Calculated properties

Task: estimate the hybrid DFT (HSE06) result for a vacancy of O next to interstitial H in HfZrO4 in Pc (on the O site with 2 Hf + 1 Zr neighbours at a mean 2.11 Å, net spin 0 μB at charge +3 and 1 μB at charge +2) (remark: one charge is never the lowest (negative U); the pair isn't bound at some charges; such values missed their lab check).
Answer: Franck–Condon shift d_FC in charge state +3, from the geometry of charge state +2 1.19 eV, Huang–Rhys factor S for relaxation in charge state +3 from the geometry of charge state +2 40, effective phonon energy ħΩ in charge state +3, along the +3/+2 configuration coordinate 25 meV, Franck–Condon shift d_FC in charge state +2, from the geometry of charge state +3 1.17 eV, Huang–Rhys factor S for relaxation in charge state +2 from the geometry of charge state +3 39 and effective phonon energy ħΩ in charge state +2, along the +3/+2 configuration coordinate 25 meV

Task: estimate the HISS result for Al on Ge's site next to S on Ge's site in diamond-cubic Ge in Fd-3m (net spin 0 μB at charge +1 and 1 μB at charge 0) (remark: such values missed their lab check).
Answer: Franck–Condon shift d_FC in charge state +1, from the geometry of charge state 0 0.05 eV, Huang–Rhys factor S for relaxation in charge state +1 from the geometry of charge state 0 3.5, effective phonon energy ħΩ in charge state +1, along the +1/0 configuration coordinate 15 meV, Franck–Condon shift d_FC in charge state 0, from the geometry of charge state +1 0.05 eV, Huang–Rhys factor S for relaxation in charge state 0 from the geometry of charge state +1 3.2 and effective phonon energy ħΩ in charge state 0, along the +1/0 configuration coordinate 15 meV

Q: What does DFT (r2SCAN) give for the complex formed by a vacant Ga site and a N atom occupying an O lattice site in monoclinic Ga2O3 (Ga site with 4 O neighbours at a mean 1.84 Å and O site with 3 Ga neighbours at a mean 1.87 Å, magnetic moment 0 μ_B at q = +2 and 1 μ_B at q = +1) (remark: one charge is never the lowest (negative U); the same atoms are lower as another defect; it has rearranged away from the named sites; such values missed their lab check)?
A: The Franck–Condon shift d_FC in charge state +2, from the geometry of charge state +1 is 1.45 eV, the Huang–Rhys factor S for relaxation in charge state +2 from the geometry of charge state +1 is 35, the effective phonon energy ħΩ in charge state +2, along the +2/+1 configuration coordinate is 36 meV and the effective phonon energy ħΩ in charge state +1, along the +2/+1 configuration coordinate is 38 meV.

Q: What does DFT (r2SCAN) give for a Ti atom occupying an Al lattice site in rhombohedral LaAlO3 (M_tot = 0 μ_B at q = +1, M_tot = 1 μ_B at q = 0) (remark: such values missed their lab check)?
A: The Franck–Condon shift d_FC in charge state +1, from the geometry of charge state 0 is 0.92 eV, the Huang–Rhys factor S for relaxation in charge state +1 from the geometry of charge state 0 is 19, the effective phonon energy ħΩ in charge state +1, along the +1/0 configuration coordinate is 40 meV, the Franck–Condon shift d_FC in charge state 0, from the geometry of charge state +1 is 0.86 eV, the Huang–Rhys factor S for relaxation in charge state 0 from the geometry of charge state +1 is 18 and the effective phonon energy ħΩ in charge state 0, along the +1/0 configuration coordinate is 39 meV.

Task: estimate the HISS result for a Re atom occupying a Mg lattice site in rock salt MgO (M_tot = 1 μ_B at q = +4, M_tot = 2 μ_B at q = +3) (remark: an unsure charge correction; such values missed their lab check).
Answer: Franck–Condon shift d_FC in charge state +4, from the geometry of charge state +3 1.20 eV, Huang–Rhys factor S for relaxation in charge state +4 from the geometry of charge state +3 15, effective phonon energy ħΩ in charge state +4, along the +4/+3 configuration coordinate 79 meV, Franck–Condon shift d_FC in charge state +3, from the geometry of charge state +4 1.24 eV, Huang–Rhys factor S for relaxation in charge state +3 from the geometry of charge state +4 16 and effective phonon energy ħΩ in charge state +3, along the +4/+3 configuration coordinate 76 meV

Task: estimate the HISS result for a vacant Sb site in zinc blende GaSb in F-43m, no. 216 (M_tot = 1 μ_B at q = 0, M_tot = 0 μ_B at q = -1) (remark: one charge is never the lowest (negative U); the same atoms are lower as another defect; from an extrapolated curve; such values missed their lab check).
Answer: Franck–Condon shift d_FC in charge state 0, from the geometry of charge state -1 0.65 eV

Q: What does HISS give for a W atom occupying an Al lattice site in alpha-Al2O3 in R-3c, no. 167 (M_tot = 0 μ_B at q = +3, M_tot = 1 μ_B at q = +2) (remark: a lower state was found; such values missed their lab check)?
A: The Franck–Condon shift d_FC in charge state +3, from the geometry of charge state +2 is 1.30 eV, the Huang–Rhys factor S for relaxation in charge state +3 from the geometry of charge state +2 is 16, the effective phonon energy ħΩ in charge state +3, along the +3/+2 configuration coordinate is 73 meV, the Franck–Condon shift d_FC in charge state +2, from the geometry of charge state +3 is 1.33 eV, the Huang–Rhys factor S for relaxation in charge state +2 from the geometry of charge state +3 is 17 and the effective phonon energy ħΩ in charge state +2, along the +3/+2 configuration coordinate is 72 meV.

Task: estimate the HISS result for Zn on Ga's site next to a vacancy of As in zinc-blende GaAs in F-43m (net spin 1 μB at charge +1 and 0 μB at charge 0, in a metastable form at charge 0) (remark: one charge is never the lowest (negative U); such values missed their lab check).
Answer: Franck–Condon shift d_FC in charge state 0, from the geometry of charge state +1 0.70 eV

Task: estimate the HISS result for Be on Al's site in wurtzite AlN in P63mc (net spin 1 μB at charge 0 and 0 μB at charge -1) (remark: such values missed their lab check).
Answer: Franck–Condon shift d_FC in charge state 0, from the geometry of charge state -1 1.39 eV, Huang–Rhys factor S for relaxation in charge state 0 from the geometry of charge state -1 26, effective phonon energy ħΩ in charge state 0, along the 0/-1 configuration coordinate 50 meV, Franck–Condon shift d_FC in charge state -1, from the geometry of charge state 0 1.39 eV, Huang–Rhys factor S for relaxation in charge state -1 from the geometry of charge state 0 21 and effective phonon energy ħΩ in charge state -1, along the 0/-1 configuration coordinate 63 meV

Q: What does DFT (r2SCAN) give for vanadium (V, which isn't a vacancy) on La's site in hexagonal La2O3 in P-3m1 (net spin 3 μB at charge -1 and 4 μB at charge -2, in a metastable form at charge -1) (remark: it has rearranged away from the named sites; from an extrapolated curve; such values missed their lab check)?
A: The Franck–Condon shift d_FC in charge state -2, from the geometry of charge state -1 is 0.91 eV and the Huang–Rhys factor S for relaxation in charge state -2 from the geometry of charge state -1 is 27.

Q: What does HISS give for a Cr atom occupying a Ti lattice site in tetragonal SrTiO3 in I4/mcm, no. 140 (M_tot = 1 μ_B at q = +1, M_tot = 2 μ_B at q = 0) (remark: depends on the cell's size; may include a distortion of the host itself; such values missed their lab check)?
A: The Franck–Condon shift d_FC in charge state +1, from the geometry of charge state 0 is 1.21 eV, the Huang–Rhys factor S for relaxation in charge state +1 from the geometry of charge state 0 is 28, the effective phonon energy ħΩ in charge state +1, along the +1/0 configuration coordinate is 36 meV, the Franck–Condon shift d_FC in charge state 0, from the geometry of charge state +1 is 1.38 eV, the Huang–Rhys factor S for relaxation in charge state 0 from the geometry of charge state +1 is 34 and the effective phonon energy ħΩ in charge state 0, along the +1/0 configuration coordinate is 35 meV.

Q: What does hybrid DFT (HSE06) give for interstitial N in monoclinic ZrO2 in P21/c (net spin 0 μB at charge +1 and 1 μB at charge 0, in a metastable form at charge +1) (remark: a lower electronic state was found; one charge is never the lowest (negative U); such values missed their lab check)?
A: The Franck–Condon shift d_FC in charge state +1, from the geometry of charge state 0 is 2.08 eV.

Task: estimate the DD-r2SCAN result for the complex formed by a N atom occupying an O lattice site and a Li atom occupying a Zn lattice site in InGaZnO4 in P2/m, no. 10 (cation-ordered structure, O site coordinated by 2 Ga + 2 Zn, average distance 2.03 Å, total magnetic moment 0 μB for q = 0 and 1 μB for q = -1, metastable configuration for q = 0) (remark: one charge is never the lowest (negative U); a lower electronic state was found; such values missed their lab check).
Answer: Franck–Condon shift d_FC in charge state 0, from the geometry of charge state -1 0.73 eV, Huang–Rhys factor S for relaxation in charge state 0 from the geometry of charge state -1 18, effective phonon energy ħΩ in charge state 0, along the 0/-1 configuration coordinate 32 meV, Franck–Condon shift d_FC in charge state -1, from the geometry of charge state 0 0.87 eV, Huang–Rhys factor S for relaxation in charge state -1 from the geometry of charge state 0 20 and effective phonon energy ħΩ in charge state -1, along the 0/-1 configuration coordinate 36 meV

Task: estimate the DD-r2SCAN result for Al on Si's site next to Al on Si's site in diamond cubic Si in Fd-3m (net spin 0 μB at charge 0 and 1 μB at charge -1) (remark: such values missed their lab check).
Answer: Franck–Condon shift d_FC in charge state 0, from the geometry of charge state -1 0.16 eV, Huang–Rhys factor S for relaxation in charge state 0 from the geometry of charge state -1 6.5, effective phonon energy ħΩ in charge state 0, along the 0/-1 configuration coordinate 25 meV, Franck–Condon shift d_FC in charge state -1, from the geometry of charge state 0 0.24 eV, Huang–Rhys factor S for relaxation in charge state -1 from the geometry of charge state 0 7.0 and effective phonon energy ħΩ in charge state -1, along the 0/-1 configuration coordinate 35 meV

Task: estimate the DD-r2SCAN result for a substitutional S dopant in C in Fd-3m, no. 227 (M_tot = 0 μ_B at q = 0, M_tot = 1 μ_B at q = -1) (remark: a lower electronic state was found; such values missed their lab check).
Answer: Franck–Condon shift d_FC in charge state 0, from the geometry of charge state -1 0.24 eV, Huang–Rhys factor S for relaxation in charge state 0 from the geometry of charge state -1 3.3, effective phonon energy ħΩ in charge state 0, along the 0/-1 configuration coordinate 73 meV, Franck–Condon shift d_FC in charge state -1, from the geometry of charge state 0 0.22 eV, Huang–Rhys factor S for relaxation in charge state -1 from the geometry of charge state 0 3.1 and effective phonon energy ħΩ in charge state -1, along the 0/-1 configuration coordinate 70 meV

Task: estimate the DFT (r2SCAN) result for the complex formed by a vacant C site and a S atom occupying a C lattice site in 4H-SiC (at the h site of C and the k site of C, spin moment 0 μB in charge state +2 and 1 μB in charge state +1) (remark: such values missed their lab check).
Answer: Franck–Condon shift d_FC in charge state +2, from the geometry of charge state +1 0.61 eV, Huang–Rhys factor S for relaxation in charge state +2 from the geometry of charge state +1 20, effective phonon energy ħΩ in charge state +2, along the +2/+1 configuration coordinate 27 meV, Franck–Condon shift d_FC in charge state +1, from the geometry of charge state +2 0.71 eV, Huang–Rhys factor S for relaxation in charge state +1 from the geometry of charge state +2 20 and effective phonon energy ħΩ in charge state +1, along the +2/+1 configuration coordinate 32 meV